DFT results

At the transition-state theory with Eckart tunneling on PW6B95-D3(BJ)//ωB97X-D3(BJ) level, the gas-phase protolysis TiCpCl3 + CH3OH → Ti(CH3O)CpCl2 + HCl (remark: the same calculation in ωB97M-V missed its lab check on rates) shows a log10 k at 100 °C (high-pressure limit, k in cm³ molecule⁻¹ s⁻¹) of -20.8, a log10 k at 200 °C (high-pressure limit, k in cm³ molecule⁻¹ s⁻¹) of -19.7, a log10 k at 300 °C (high-pressure limit, k in cm³ molecule⁻¹ s⁻¹) of -18.9 and a log10 k at 400 °C (high-pressure limit, k in cm³ molecule⁻¹ s⁻¹) of -18.4. According to transition-state theory with Eckart tunneling on PW6B95-D3(BJ)//ωB97X-D3(BJ), the vapor-phase conversion of WF6 and AlCl3 into WClF5 and AlCl2F by exchange of ligands (remark: not checked against measurements; a lower saddle may exist) has a log10 k at 100 °C (high-pressure limit, k in cm³ molecule⁻¹ s⁻¹) of -18.7, a log10 k at 200 °C (high-pressure limit, k in cm³ molecule⁻¹ s⁻¹) of -17.9, a log10 k at 300 °C (high-pressure limit, k in cm³ molecule⁻¹ s⁻¹) of -17.4 and a log10 k at 400 °C (high-pressure limit, k in cm³ molecule⁻¹ s⁻¹) of -17.0. According to transition-state theory with Eckart tunneling on ωB97M-V//ωB97X-D3(BJ), the gas-phase addition reaction of MoO2Br2 with HCHO giving Mo(HCOO)(OH)Br2 (remark: not checked against measurements; needs a change of spin, so may be far slower; may be far slower at low pressure) has a log10 of the high-pressure-limit rate constant (cm³ molecule⁻¹ s⁻¹) for the singlet pathway at 100 °C of -43.9, a log10 of the high-pressure-limit rate constant (cm³ molecule⁻¹ s⁻¹) for the singlet pathway at 200 °C of -38.4, a log10 of the high-pressure-limit rate constant (cm³ molecule⁻¹ s⁻¹) for the singlet pathway at 300 °C of -34.5 and a log10 of the high-pressure-limit rate constant (cm³ molecule⁻¹ s⁻¹) for the singlet pathway at 400 °C of -31.7. According to transition-state theory with Eckart tunneling on r2SCAN-D4//ωB97X-D3(BJ), the protonolysis reaction NbF5(g) + CH3OH(g) → Nb(CH3O)F4(g) + HF(g) (remark: the same calculation in ωB97M-V missed its lab check on rates) has a log10 k at 100 °C (high-pressure limit, k in cm³ molecule⁻¹ s⁻¹) of -12.8, a log10 k at 200 °C (high-pressure limit, k in cm³ molecule⁻¹ s⁻¹) of -13.0, a log10 k at 300 °C (high-pressure limit, k in cm³ molecule⁻¹ s⁻¹) of -13.1 and a log10 k at 400 °C (high-pressure limit, k in cm³ molecule⁻¹ s⁻¹) of -13.2. At the transition-state theory with Eckart tunneling on CCSD(T)//ωB97X-D3(BJ) level, the gas-phase oxidative addition RhCp + NH3 → RhH(NH2)Cp (remark: the same calculation in ωB97M-V missed its lab check on rates; needs a change of spin, so may be far slower; may be far slower at low pressure; its basis overbinds saddles with such heavy atoms, so the barrier is probably too low) shows a common logarithm of the limiting high-pressure second-order rate constant in cm³/(molecule·s) at 100 °C via the triplet pathway of -13.1, a common logarithm of the limiting high-pressure second-order rate constant in cm³/(molecule·s) at 200 °C via the triplet pathway of -13.0, a common logarithm of the limiting high-pressure second-order rate constant in cm³/(molecule·s) at 300 °C via the triplet pathway of -12.8 and a common logarithm of the limiting high-pressure second-order rate constant in cm³/(molecule·s) at 400 °C via the triplet pathway of -12.7. At the transition-state theory with Eckart tunneling on PW6B95-D3(BJ)//ωB97X-D3(BJ) level, the gas-phase reaction Zr(N(CH3)2)4 + HOSiH2OSiH2OH → Zr(OSiH2OSiH2OH)(N(CH3)2)3 + HN(CH3)2 (path: proton relay through the neighboring OH; second reactant: a molecular model of a pair of neighbouring silanols; surface modeled: silica) (remark: not checked against measurements; the direct proton transfer may be lower; overstated, as the saddle lies below the reactants) shows a log10 k at 100 °C (high-pressure limit, k in cm³ molecule⁻¹ s⁻¹) of -9.8, a log10 k at 200 °C (high-pressure limit, k in cm³ molecule⁻¹ s⁻¹) of -11.1, a log10 k at 300 °C (high-pressure limit, k in cm³ molecule⁻¹ s⁻¹) of -12.2 and a log10 k at 400 °C (high-pressure limit, k in cm³ molecule⁻¹ s⁻¹) of -12.9. According to transition-state theory with Eckart tunneling on PW6B95-D3(BJ)//ωB97X-D3(BJ), the gas-phase abstraction Ru(acac)2(CO)2 + H → Ru(CH3C(O)CHC(CH2)O)(acac)(CO)2 + H2 (acac: acetylacetonate) (remark: not checked against measurements) has a log10 k at 100 °C (high-pressure limit, k in cm³ molecule⁻¹ s⁻¹) of -13.4, a log10 k at 200 °C (high-pressure limit, k in cm³ molecule⁻¹ s⁻¹) of -12.9, a log10 k at 300 °C (high-pressure limit, k in cm³ molecule⁻¹ s⁻¹) of -12.5 and a log10 k at 400 °C (high-pressure limit, k in cm³ molecule⁻¹ s⁻¹) of -12.2. At the transition-state theory with Eckart tunneling on PBE0-D3(BJ)//ωB97X-D3(BJ) (ωB97X-V for some structures) level, the vapor-phase conversion of MoOF4 and AlH(CH3)2 into MoH(O)F3 and Al(CH3)2F by exchange of ligands (remark: not checked against measurements; in ωB97M-V at 300 °C it's limited by collisions, so only an upper bound; overstated, as the saddle lies below the reactants) shows a log10 k at 100 °C (high-pressure limit, k in cm³ molecule⁻¹ s⁻¹) of -9.5, a log10 k at 200 °C (high-pressure limit, k in cm³ molecule⁻¹ s⁻¹) of -9.4, a log10 k at 300 °C (high-pressure limit, k in cm³ molecule⁻¹ s⁻¹) of -9.4 and a log10 k at 400 °C (high-pressure limit, k in cm³ molecule⁻¹ s⁻¹) of -9.4. According to transition-state theory with Eckart tunneling on PBE0-D3(BJ)//ωB97X-D3(BJ), the vapor-phase conversion of BBr3 and Al(CH3)3 into BBr2CH3 and Al(CH3)2Br by exchange of ligands (remark: not checked against measurements; overstated, as the saddle lies below the reactants) has a log10 k at 100 °C (high-pressure limit, k in cm³ molecule⁻¹ s⁻¹) of -15.0, a log10 k at 200 °C (high-pressure limit, k in cm³ molecule⁻¹ s⁻¹) of -14.9, a log10 k at 300 °C (high-pressure limit, k in cm³ molecule⁻¹ s⁻¹) of -14.8 and a log10 k at 400 °C (high-pressure limit, k in cm³ molecule⁻¹ s⁻¹) of -14.7. According to transition-state theory with Eckart tunneling on r2SCAN-D4//ωB97X-D3(BJ), the vapor-phase conversion of NbF5 and SiH(CH3)3 into NbHF4 and SiF(CH3)3 by exchange of ligands (remark: not checked against measurements) has a log10 k at 100 °C (high-pressure limit, k in cm³ molecule⁻¹ s⁻¹) of -21.9, a log10 k at 200 °C (high-pressure limit, k in cm³ molecule⁻¹ s⁻¹) of -20.3, a log10 k at 300 °C (high-pressure limit, k in cm³ molecule⁻¹ s⁻¹) of -19.3 and a log10 k at 400 °C (high-pressure limit, k in cm³ molecule⁻¹ s⁻¹) of -18.6. According to transition-state theory with Eckart tunneling on ωB97M-V//ωB97X-D3(BJ), the gas-phase oxygen transfer CoCp(CO) + N2O → CoOCp(CO) + N2 (remark: this method missed its lab check on rates; part of the path wasn't followed, so the barrier may be higher) has a log10 k at 100 °C (high-pressure limit, k in cm³ molecule⁻¹ s⁻¹) of -25.9, a log10 k at 200 °C (high-pressure limit, k in cm³ molecule⁻¹ s⁻¹) of -23.3, a log10 k at 300 °C (high-pressure limit, k in cm³ molecule⁻¹ s⁻¹) of -21.6 and a log10 k at 400 °C (high-pressure limit, k in cm³ molecule⁻¹ s⁻¹) of -20.4. At the transition-state theory with Eckart tunneling on PW6B95-D3(BJ)//ωB97X-D3(BJ) level, the gas-phase reaction Hf(CH3O)(MeCp)2(CH3) + cyclo[OSiH2OSiH2] → Hf(OSiH2OSiH2CH3)(CH3O)(MeCp)2 (second reactant: a molecular model of a siloxane ring of two Si; surface modeled: silica) (remark: not checked against measurements) shows a log10 k at 100 °C (high-pressure limit, k in cm³ molecule⁻¹ s⁻¹) of -18.6, a log10 k at 200 °C (high-pressure limit, k in cm³ molecule⁻¹ s⁻¹) of -18.0, a log10 k at 300 °C (high-pressure limit, k in cm³ molecule⁻¹ s⁻¹) of -17.6 and a log10 k at 400 °C (high-pressure limit, k in cm³ molecule⁻¹ s⁻¹) of -17.3.